When interstitial N in ZnO (zinc oxide) (charge +1, spin 1, about Cs symmetry, nucleus: Zn with 3 O at 1.92 to 1.93 Å and 1 N at 2.07 Å, 2.07 Å from the atom with the most spin, mean of 2 alike) is calculated with DD-PBE0 on HSE06 geometries (remark: the isotropic part lacks core polarization), the ⁶⁷Zn isotropic hyperfine interaction A_iso is 2.23 MHz and the Zn-67 anisotropic HFCC A_dip (A∥ = A_iso + 2A_dip) is 3.67 MHz.